* a-In–Ga–Zn–O with cation ratio In:Ga:Zn = 1:3:2, Ga atom (bonded to 4 O; 3.17 Å from the defect) at interstitial H (charge +1; as a hydroxyl; nearest metals Ga at 2.4 Å, In at 2.6 Å, Ga at 2.7 Å, Zn at 2.9 Å and Ga at 3.2 Å): r2SCAN (remark: such values missed their lab check; a learned potential made the glass; the sign means little, as η is near 1) quadrupole coupling C_Q of ⁷¹Ga -14.8 MHz, field-gradient asymmetry η 0.92
* amorphous In-Zn oxide (In:Zn = 1:2), In atom (bonded to 5 O; 3.57 Å from the defect) at an O vacancy holding one H (charge +1; as H on metal; the missing O was bonded to 2 In and 2 Zn; nearest metals Zn at 2.0 Å, In at 2.1 Å, Zn at 2.1 Å, In at 2.5 Å and Zn at 2.9 Å): HSE06 on r2SCAN geometries (remark: such values missed their lab check, which had only other elements; a learned potential made the glass) quadrupole coupling C_Q of ¹¹⁵In -197 MHz
* InP (F-43m) with Mn on 3.12% of the In sites (6.1×10²⁰ cm⁻³), periodic array of neutral dopants, at the undoped r2SCAN+rVV10 lattice, site symmetry -43m, no spin-orbit coupling: r2SCAN (remark: not checked against measurements) shift of the valence band edge on doping (aligned at the host's cores) 0.080 eV, spectral weight kept by the valence band edge 81 %, share of the valence band edge on Mn 8.6 %, spin splitting of the valence band edge (minority minus majority) -0.302 eV, shift of the conduction band edge on doping (aligned at the host's cores) 0.066 eV, spectral weight kept by the conduction band edge 98 %
* amorphous Ga-Zn-O with Ga:Zn = 1:2, O atom (bonded to 1 Ga and 3 Zn; 2.87 Å from the defect) at an O vacancy holding one H (charge +1; as H on metal; the missing O was bonded to 1 Ga and 2 Zn; nearest metals Ga at 1.7 Å, Zn at 2.0 Å, Zn at 2.1 Å, Ga at 3.0 Å and Zn at 3.4 Å): HSE06 on r2SCAN geometries (remark: such values missed their lab check; a learned potential made the glass) quadrupole coupling C_Q of ¹⁷O -2.71 MHz
* Ge (germanium) [Fd$\bar{3}$m], ordered alloy formed by replacing 1 out of every 16 Ge atoms with Zn, F$\bar{4}$3m Ge$_{15}$Zn cell, zero net charge, (111)[11$\bar{2}$] shear deformation with all other strains free to relax: PBEsol (remark: not checked against measurements; earlier instabilities weren't tested) ideal shear strength (first peak of the true stress) 4.32 GPa, engineering shear strain at the peak stress 24.5 %, change in the ideal shear strength from the pure host's -8.8 %
* w-aluminum nitride, Si replacing Al neighboring a N monovacancy, net spin moment: 0 μB for charge -2, 1 μB for charge -3: HISS (remark: one charge is never the lowest (negative U); one vibration describes it poorly; such barriers missed their lab check, and real ones can be far lower) classical capture barrier from the configuration-coordinate curves (electron capture at charge -2) 0.02 eV, Marcus capture barrier (electron capture at charge -2) 0.00 eV
* Nb/Ru(0001) (single adatom, 1 ML H in fcc hollows): rev-vdW-DF2 (remark: the same calculation in r2SCAN+rVV10 missed its lab check on metal adatoms; the adatom is metastable, as it's lower once it enters or rearranges the surface) adsorption energy from the free atom (negative if bound) -5.357 eV
* ScF$_{3}$(100) surface at a six-coordinate site, ligand transfer F* + SiCl4 → Cl* + SiFCl3, which hands Cl to a top Sc atom (originally bonded to 6 F), 1.62 nm² surface cell: ωB97M-V//r2SCAN+rVV10 (remark: not checked against measurements) energy of the most strongly bound state found (relative to the separated reactants) -1.36 eV, reaction energy (from the most strongly bound state found to the separated products) 0.82 eV